- hydroxylated monoclinic ZrO2 (-111) surface with a bridging OH density of 4.5 nm⁻², acetic acid adsorbed, 1.33 nm² periodic slab, gas held at 10 Pa: transition-state theory on r2SCAN+rVV10 (remark: not checked against measurements; includes a rearrangement of the surface) log10(θ) at adsorption-desorption equilibrium for the intact molecule, 250 °C, reactions ignored 0.0
- bare (110) face of molybdenum, MoO2Cl2 adsorbed on a full inhibitor layer of diethyl sulfide (bound by Et2S → C2H5S* + C2H5*; 2.6 per nm²), less one molecule per cell,, 1.54 nm² periodic slab, gas held at 10 Pa: transition-state theory on r2SCAN+rVV10 (remark: not checked against measurements; the reference layer relaxed to a lower form; with estimated vibrations) log10(θ) at adsorption-desorption equilibrium for the intact molecule, 400 °C, reactions ignored 0.0
- amorphous Al2O3 with 7.2 OH per nm², MoO2Cl2 adsorbed on a full inhibitor layer of butylphosphonic acid (bound by BuPO3H2 + OH* → PC4H10O3* + H2O; 5.4 per nm²), 1.11 nm² cell, gas at 10 Pa: transition-state theory on HSE06-D3(BJ)//r2SCAN+rVV10 (remark: not checked against measurements; one patch of a glass that a learned potential made; the reference layer relaxed to a lower form; the slab has a lower form; with estimated vibrations) log10(θ) at adsorption-desorption equilibrium for the intact molecule, 400 °C, reactions ignored -9.9
- non-crystalline Si3N4 with areal densities of 4.3 F and 4.3 NH per square nanometre, (dimethylamino)trimethylsilane adsorbed, 1.16 nm² periodic slab, gas held at 10 Pa: transition-state theory on ωB97M-V//r2SCAN+rVV10 (remark: not checked against measurements; one patch of a glass that a learned potential made; the slab has a lower form) log10(θ) at adsorption-desorption equilibrium for the intact molecule, 250 °C, reactions ignored -6.9
- bare (110) face of tungsten, bis(cyclopentadienyl)dihydridomolybdenum adsorbed on a full inhibitor layer of (dimethylamino)trimethylsilane (bound by SiMe3(NMe2) → SiC5H14N* + ½ H2; 2.0 per nm²), 1.48 nm² periodic slab, gas held at 10 Pa: transition-state theory on r2SCAN+rVV10 (remark: not checked against measurements; with estimated vibrations) log10(θ) at adsorption-desorption equilibrium for the intact molecule, 250 °C, reactions ignored -8.0
- bare (0001) face of ruthenium, bis(ethylcyclopentadienyl)ruthenium adsorbed on a full inhibitor layer of hexafluoroacetylacetone (enol) (bound by Hhfac → C5HO2F6* + ½ H2; 2.5 per nm²), less one molecule per cell,, 1.57 nm² periodic slab, gas held at 10 Pa: transition-state theory on r2SCAN+rVV10 (remark: not checked against measurements; with estimated vibrations) log10(θ) at adsorption-desorption equilibrium for the intact molecule, 250 °C, reactions ignored 0.0
- α-cristobalite SiO2(101) with 4.9 Si-H per nm², MoOCl4 adsorbed, 1.63 nm² cell, gas at 10 Pa: transition-state theory on ωB97M-V//r2SCAN+rVV10 (remark: not checked against measurements) log10(θ) at adsorption-desorption equilibrium for the intact molecule, 250 °C, reactions ignored -8.4
- pristine (100) surface of TiN, bis(ethylcyclopentadienyl)ruthenium adsorbed on a full inhibitor layer of trimethoxy(propyl)silane (bound by Si(nPr)(OMe)3 → SiC5H13O2* + CH3O*; 1.7 per nm²), less one molecule per cell,, 1.78 nm² periodic slab, gas held at 10 Pa: transition-state theory on rev-vdW-DF2//r2SCAN+rVV10 (remark: not checked against measurements; its electronic state is in doubt; with estimated vibrations) log10(θ) at adsorption-desorption equilibrium for the intact molecule, 250 °C, reactions ignored -7.2
- OH-terminated amorphous HfO2 (6.7 OH nm⁻²), tricarbonyl(trimethylenemethane)ruthenium adsorbed, 1.19 nm² periodic slab, gas held at 10 Pa: transition-state theory on rev-vdW-DF2//r2SCAN+rVV10 (remark: not checked against measurements; one patch of a glass that a learned potential made) log10(θ) at adsorption-desorption equilibrium for the intact molecule, 250 °C, reactions ignored -7.3
- OH-terminated amorphous TiO2 (4.1 OH nm⁻²), tetrakis(dimethylamido)hafnium adsorbed on a full inhibitor layer of butanethiol (bound by BuSH + OH* → C4H9S* + H2O; 2.7 per nm²), less one molecule per cell,, 1.46 nm² periodic slab, gas held at 10 Pa: transition-state theory on r2SCAN+rVV10 (remark: not checked against measurements; one patch of a glass that a learned potential made; with estimated vibrations) log10(θ) at adsorption-desorption equilibrium for the intact molecule, 250 °C, reactions ignored -1.1
- Si(100)-2×1 fully covered by H–Si–Si–OH dimers with the same orientation along the row, MoO2Cl2 adsorbed, 1.18 nm² periodic slab, gas held at 10 Pa: transition-state theory on HSE06-D3(BJ)//r2SCAN+rVV10 (remark: not checked against measurements) log10(θ) at adsorption-desorption equilibrium for the intact molecule, 250 °C, reactions ignored -4.8
- bare Cu(111), bis(cyclopentadienyl)ruthenium adsorbed on a full inhibitor layer of butylphosphonic acid (bound by BuPO3H2 → PC4H10O3* + ½ H2; 5.4 per nm²), less one molecule per cell,, 1.48 nm² cell, gas at 10 Pa: transition-state theory on rev-vdW-DF2//r2SCAN+rVV10 (remark: not checked against measurements; the reference layer relaxed to a lower form; with estimated vibrations) log10(θ) at adsorption-desorption equilibrium for the intact molecule, 250 °C, reactions ignored -9.2
- amorphous Ta2O5 with 4.7 OH per nm², H2O adsorbed on a full inhibitor layer of bis(dimethylamino)dimethylsilane (bound by SiMe2(NMe2)2 + H* → SiC4H12N* + C2H7N; 3.1 per nm²), 1.27 nm² cell, gas at 10 Pa: transition-state theory on HSE06-D3(BJ)//r2SCAN+rVV10 (remark: r2SCAN+rVV10 missed its lab check on layers' densities and losses; one patch of a glass that a learned potential made; the slab has a lower form) log10(θ) at adsorption-desorption equilibrium for the intact molecule, 250 °C, reactions ignored -6.3
- bare WC(0001), ending in W, MoCl5 adsorbed, 0.88 nm² periodic slab, gas held at 10 Pa: transition-state theory on optB88-vdW//r2SCAN+rVV10 (remark: not checked against measurements; a lower, reacted state exists; the adsorbed molecule has a nearly broken bond) log10(θ) at adsorption-desorption equilibrium for the intact molecule, 250 °C, reactions ignored 0.0
- bare (0001) face of cobalt, MoCl5 adsorbed on a full inhibitor layer of 3-hexyne (bound by hexyne → C6H9* + ½ H2; 3.4 per nm²), less one molecule per cell,, 1.47 nm² periodic slab, gas held at 10 Pa: transition-state theory on rev-vdW-DF2//r2SCAN+rVV10 (remark: not checked against measurements; with estimated vibrations) log10(θ) at adsorption-desorption equilibrium for the intact molecule, 400 °C, reactions ignored 0.0
- pristine (110) surface of NiAl, MoCl5 adsorbed on a full inhibitor layer of aniline (bound by aniline → C6H6N* + ½ H2; 4.3 per nm²), less one molecule per cell,, 0.92 nm² periodic slab, gas held at 10 Pa: transition-state theory on rev-vdW-DF2//r2SCAN+rVV10 (remark: not checked against measurements; the inhibitors move aside, over an unknown barrier; with estimated vibrations) log10(θ) at adsorption-desorption equilibrium for the intact molecule, 400 °C, reactions ignored -0.1